- diamond(100)-2×1, clean, symmetric-dimer model, N atom (in C8H23HfN4; bonded to 2 C and Hf; N-C 1.45 to 1.46 Å, N-Hf 2.07 Å; one of 2 alike) of reacted Hf(NMe2)4 (split into C8H23HfN4 (on C) and H (on C)), adsorbed at a surface density of 0.99 × 10¹⁴ per cm²: r2SCAN ΔSCF on r2SCAN+rVV10 geometries (remark: its lab check passed, but had no case like this; other products may be lower) N 1s binding energy (referenced to the vacuum level of the adsorbate-free surface, calibrated to one measured line) 402.71 eV